[r2SCAN] Hf2MgO5 (Cmcm, #63), at 600 K: lattice thermal conductivity = 5.2 W m-1 K-1, phonon thermal conductivity of the isotopically pure crystal = 5.2 W m-1 K-1, lattice thermal conductivity κ_L for 100 nm grains = 3.4 W m-1 K-1, thermal diffusivity of the lattice = 1.8 mm²/s, isochoric heat capacity per unit volume = 2.89 MJ/(m³ K), heat-capacity-weighted anharmonic phonon linewidth as a percentage of frequency = 5.4
[r2SCAN] oP10-B4Cr, at 600 K (remark: metallic, and in good metals electrons carry most of the heat; by r2SCAN, their part is 47 W/(m K) at 300 K; the lattice part leaves out scattering by electrons, so may be too high): lattice thermal conductivity = 29 W m-1 K-1, phonon thermal conductivity of the isotopically pure crystal = 31 W m-1 K-1, lattice thermal conductivity κ_L for 100 nm grains = 20 W m-1 K-1, thermal diffusivity of the lattice = 6.1 mm²/s, isochoric heat capacity per unit volume = 4.79 MJ/(m³ K), heat-capacity-weighted anharmonic phonon linewidth as a percentage of frequency = 0.76
[r²SCAN+U] MnFeSi2O6 (C2/c), at 300 K: lattice thermal conductivity = 4.6 W m-1 K-1, phonon thermal conductivity of the isotopically pure crystal = 4.6 W m-1 K-1, lattice thermal conductivity κ_L for 100 nm grains = 3.5 W m-1 K-1, thermal diffusivity of the lattice = 1.9 mm²/s, isochoric heat capacity per unit volume = 2.45 MJ/(m³ K), heat-capacity-weighted anharmonic phonon linewidth as a percentage of frequency = 2.3
[r2SCAN] AlCrLa3S7 (P2_1, #4), at 300 K: lattice thermal conductivity = 0.99 W m-1 K-1, phonon thermal conductivity of the isotopically pure crystal = 0.99 W m-1 K-1, lattice thermal conductivity κ_L for 100 nm grains = 0.79 W m-1 K-1, thermal diffusivity of the lattice = 0.60 mm²/s, isochoric heat capacity per unit volume = 1.64 MJ/(m³ K), heat-capacity-weighted anharmonic phonon linewidth as a percentage of frequency = 3.3
[r²SCAN+rVV10] SSeSn (P6_3mc, #186), at 600 K: a-axis lattice thermal conductivity = 5.2 W m-1 K-1, κ_L,b = 5.2 W m-1 K-1, lattice thermal conductivity along [001] = 0.73 W m-1 K-1
[r2SCAN] Cd2GeP4 (Pnma, #62), at 600 K: a-axis lattice thermal conductivity = 1.5 W m-1 K-1, κ_L,b = 3.2 W m-1 K-1, lattice thermal conductivity along [001] = 2.0 W m-1 K-1
[r2SCAN] Mg3V2O8 (R-3m), at 300 K: lattice thermal conductivity = 9.2 W m-1 K-1, phonon thermal conductivity of the isotopically pure crystal = 9.3 W m-1 K-1, lattice thermal conductivity κ_L for 100 nm grains = 6.3 W m-1 K-1, thermal diffusivity of the lattice = 3.4 mm²/s, isochoric heat capacity per unit volume = 2.71 MJ/(m³ K), heat-capacity-weighted anharmonic phonon linewidth as a percentage of frequency = 1.5
[r²SCAN+rVV10] AlCrS3 (Cmc21), at 600 K: lattice thermal conductivity = 10 W m-1 K-1, phonon thermal conductivity of the isotopically pure crystal = 10 W m-1 K-1, lattice thermal conductivity κ_L for 100 nm grains = 6.2 W m-1 K-1, thermal diffusivity of the lattice = 4.9 mm²/s, isochoric heat capacity per unit volume = 2.06 MJ/(m³ K), heat-capacity-weighted anharmonic phonon linewidth as a percentage of frequency = 1.4
[r2SCAN] MnSe4Zn3 (P-43m, #215), at 300 K: lattice thermal conductivity = 4.9 W m-1 K-1, phonon thermal conductivity of the isotopically pure crystal = 4.9 W m-1 K-1, lattice thermal conductivity κ_L for 100 nm grains = 2.3 W m-1 K-1, thermal diffusivity of the lattice = 2.9 mm²/s, isochoric heat capacity per unit volume = 1.67 MJ/(m³ K), heat-capacity-weighted anharmonic phonon linewidth as a percentage of frequency = 2.1
[r²SCAN+rVV10] F2O2W (Cmcm, #63), at 600 K: lattice thermal conductivity = 3.6 W m-1 K-1, phonon thermal conductivity of the isotopically pure crystal = 3.6 W m-1 K-1, lattice thermal conductivity κ_L for 100 nm grains = 3.3 W m-1 K-1, thermal diffusivity of the lattice = 1.2 mm²/s, isochoric heat capacity per unit volume = 3.03 MJ/(m³ K), heat-capacity-weighted anharmonic phonon linewidth as a percentage of frequency = 4.9
[r²SCAN+rVV10] Ag4HfTe4 (I-42m, #121), at 300 K: a-axis lattice thermal conductivity = 0.92 W m-1 K-1, κ_L,b = 0.92 W m-1 K-1, lattice thermal conductivity along [001] = 0.55 W m-1 K-1
[r²SCAN+U] MnO5Ti2 (C2/c, #15), at 300 K: lattice thermal conductivity = 5.7 W m-1 K-1, phonon thermal conductivity of the isotopically pure crystal = 5.7 W m-1 K-1, lattice thermal conductivity κ_L for 100 nm grains = 4.2 W m-1 K-1, thermal diffusivity of the lattice = 2.0 mm²/s, isochoric heat capacity per unit volume = 2.86 MJ/(m³ K), heat-capacity-weighted anharmonic phonon linewidth as a percentage of frequency = 3.1
[r²SCAN+U] Ca3Ni3O8Pd (R-3m, #166), at 600 K: a-axis lattice thermal conductivity = 4.5 W m-1 K-1, κ_L,b = 4.5 W m-1 K-1, lattice thermal conductivity along [001] = 4.8 W m-1 K-1
[r2SCAN] O2SrZn (R-3m, #166), at 600 K: lattice thermal conductivity = 5.0 W m-1 K-1, phonon thermal conductivity of the isotopically pure crystal = 5.1 W m-1 K-1, lattice thermal conductivity κ_L for 100 nm grains = 3.9 W m-1 K-1, thermal diffusivity of the lattice = 2.4 mm²/s, isochoric heat capacity per unit volume = 2.09 MJ/(m³ K), heat-capacity-weighted anharmonic phonon linewidth as a percentage of frequency = 4.7
[r²SCAN+rVV10] Ba3InLaS6 (R-3c, #167), at 600 K: lattice thermal conductivity = 1.0 W m-1 K-1, phonon thermal conductivity of the isotopically pure crystal = 1.0 W m-1 K-1, lattice thermal conductivity κ_L for 100 nm grains = 0.87 W m-1 K-1, thermal diffusivity of the lattice = 0.70 mm²/s, isochoric heat capacity per unit volume = 1.49 MJ/(m³ K), heat-capacity-weighted anharmonic phonon linewidth as a percentage of frequency = 6.4
[r²SCAN+U] FeGeF6 (P-1), at 600 K: lattice thermal conductivity = 2.3 W m-1 K-1, phonon thermal conductivity of the isotopically pure crystal = 2.3 W m-1 K-1, lattice thermal conductivity κ_L for 100 nm grains = 2.1 W m-1 K-1, thermal diffusivity of the lattice = 0.73 mm²/s, isochoric heat capacity per unit volume = 3.20 MJ/(m³ K), heat-capacity-weighted anharmonic phonon linewidth as a percentage of frequency = 7.6